Simulation summary

| Formula | Symmetry | Method | Shear modulus G [GPa] | E-modulus [GPa] |
|---|---|---|---|---|
| B6As (boron subarsenide) | Pmna, orthorhombic | r2SCAN | 140 | 325 |
| K2GeH6 | Fm-3m, cubic | r2SCAN | 12 | 29 |
| Cu4Mn3FeIn8O20 | Pmm2 | r2SCAN+U | 45 | 123 |
| La3AlO | Pm-3m, cubic | r2SCAN+rVV10 | 42.3 | 106 |
| Rb3SeS2 | Pbam | r2SCAN+rVV10 | 13 | 32 |
| Lu3Cu2FeO7 | P3m1, trigonal | r2SCAN+U | 43 | 118 |
| LiNbCrB6 | P6_3/mmc, hexagonal | r2SCAN | 228 | 508 |
| Fe10V9O30 | P1, triclinic | r2SCAN+U | 76 | 201 |
| CrMoN2 | Pmn2_1, orthorhombic | r2SCAN | 210.9 | 512 |
| ThCo2 | P4_332, cubic | r2SCAN | 15 | 43 |
| L21 MnCo2As | - | r2SCAN | 80 | 212 |
| Cs2MnInF6 | P42/mmc | r2SCAN | 20 | 53 |
| Cu4Cd4MnFe3Sn4O20 | Pmm2, orthorhombic | r2SCAN+U | 44 | 120 |
| VOF (vanadium(III) oxyfluoride) | P2_12_12_1, orthorhombic | r2SCAN+U | 89 | 229 |
| Ti3Mo2C3N2 | R-3m, rhombohedral | r2SCAN | 179 | 450 |
| Li2CrNbV2O8 | C2/c, monoclinic | r2SCAN | 65 | 167 |
| Ru3Ir | P6_3/mmc, hexagonal | r2SCAN | 216 | 537 |
| infinite-layer NdNiO2 | - | r2SCAN | 82 | 211 |
| RhB (rhodium monoboride) | P6_3/mmc, hexagonal | r2SCAN | 114 | 304 |
| Fe8GaGe2 | Immm, orthorhombic | r2SCAN | 39 | 107 |
| K2CoP | Amm2 | PBEsol | 12 | 31 |
| LuCuO3 | P2_12_12, orthorhombic | r2SCAN+U | 71.5 | 187 |
| NbVO5 | C2/m | r2SCAN | 51 | 133 |
| LiSnAs | R-3m | r2SCAN+rVV10 | 32 | 77 |
| CrTeI | I41md | r2SCAN+rVV10 | 19 | 48 |
| PtTh2H3O2 | Immm, orthorhombic | r2SCAN+rVV10 | 48 | 129 |
| Hf2CdB3 | R-3m, rhombohedral | r2SCAN | 116 | 282 |
| Ta3W | P4/nmm, tetragonal | r2SCAN | 60 | 164 |
| NbMn4Rh3 | P-6m2, hexagonal | r2SCAN | 48 | 130 |
| LiMnC | P4/nmm, tetragonal | PBEsol | 58 | 152 |
| Ba2Ti3Sb4 | Ibam, orthorhombic | r2SCAN | 19 | 49 |
| BiGaO3 | R3c | r2SCAN | 39 | 106 |